Relaxed structures from a DFT study of the reaction H2* + Cl* → HCl* + H* on Si-terminated PtSi(011) (axes b < a < c) precovered with 6.3 Cl per nm²

They can include metastable forms and reference structures, such as a clean host or a free molecule. Learned potentials proposed many of the starting structures, and made any amorphous part.

A slab (Cl10Pt48Si48), relaxed in rev-vdW-DF2 with the first 48 atoms held:
106
Lattice="13.2958 0 0 -5.9615 11.8844 0 0 0 25" pbc="T T F"
Si 6.135 1.099 6
Si 12.101 1.52 6
Si 1.321 4.07 6
Si 7.286 4.491 6
Si -3.494 7.041 6
Si 2.472 7.462 6
Si 4.988 10.012 6
Si -2.342 10.433 6
Pt 3.877 0.831 6.859
Pt 8.06 2.352 6.859
Pt -0.938 3.802 6.859
Pt 3.245 5.323 6.859
Pt 7.544 6.773 6.859
Pt -1.569 8.294 6.859
Pt 2.729 9.744 6.859
Pt 6.912 11.265 6.859
Pt 10.164 0.376 7.21
Pt 1.167 1.826 7.21
Pt 5.35 3.347 7.21
Pt 9.648 4.797 7.21
Pt 0.535 6.318 7.21
Pt 4.834 7.768 7.21
Pt -4.279 9.289 7.21
Pt 0.019 10.739 7.21
Si 7.906 0.108 8.069
Si 10.422 2.658 8.069
Si 3.091 3.079 8.069
Si 5.607 5.629 8.069
Si -1.723 6.051 8.069
Si 0.793 8.601 8.069
Si 6.758 9.022 8.069
Si -4.021 11.572 8.069
Si 4.608 0.151 9.099
Si 7.124 2.701 9.099
Si -0.206 3.122 9.099
Si 2.31 5.672 9.099
Si 8.275 6.093 9.099
Si -2.505 8.643 9.099
Si 3.461 9.065 9.099
Si 5.977 11.615 9.099
Pt 0.567 0.984 9.958
Pt 4.866 2.433 9.958
Pt 9.049 3.955 9.958
Pt 0.051 5.405 9.958
Pt 4.234 6.926 9.958
Pt 8.533 8.376 9.958
Pt -0.58 9.897 9.958
Pt 3.719 11.347 9.958
Pt 6.944 0.469 10.299
Pt 11.18 1.953 10.264
Pt 2.125 3.439 10.27
Pt 6.372 4.945 10.284
Pt -2.674 6.414 10.279
Pt 1.538 7.913 10.264
Pt 5.803 9.384 10.262
Pt -3.281 10.869 10.3
Si 2.852 1.3 11.082
Si 8.936 1.656 11.089
Si -1.953 4.263 11.082
Si 4.124 4.62 11.077
Si 6.554 7.244 11.133
Si -0.707 7.616 11.121
Si 1.699 10.206 11.104
Si 7.776 10.551 11.102
Si 3.167 7.12 12.235
Si 9.222 7.561 12.236
Si -1.61 10.135 12.228
Si -0.46 1.218 12.299
Si 5.537 1.64 12.282
Si 8.034 4.215 12.295
Si 0.716 4.535 12.277
Si 4.384 10.546 12.262
Pt 0.834 6.817 12.894
Pt 5.132 8.263 12.893
Pt 10.486 0.977 13.041
Pt 1.554 2.367 13.059
Pt 5.711 3.954 13.073
Pt 10.035 5.383 13.058
Pt -3.943 9.825 13.124
Pt 0.358 11.301 13.121
Pt 3.589 0.427 13.163
Pt 7.824 1.922 13.177
Pt -1.252 3.39 13.174
Pt 3.026 4.841 13.164
Pt 2.445 9.382 13.165
Pt 6.704 10.845 13.161
Pt 7.287 6.419 13.278
Pt -1.757 7.912 13.272
Si 1.327 0.133 14.117
Si 3.818 2.718 14.112
Si 9.778 3.148 14.113
Si -1.009 5.722 14.104
Si 4.991 6.12 14.094
Si 2.631 11.654 14.107
Si 7.976 8.401 14.516
Si -0.272 9.419 14.499
Cl 1.399 8.491 15.537
Cl 6.39 9.495 15.528
Cl 1.03 0.398 16.142
Cl 4.206 2.442 16.119
Cl 9.377 3.376 16.123
Cl -0.595 5.415 16.105
Cl 4.493 6.362 16.089
Cl 3.055 11.485 16.124
Cl 9.015 7.72 16.183
Cl -1.326 10.123 16.15
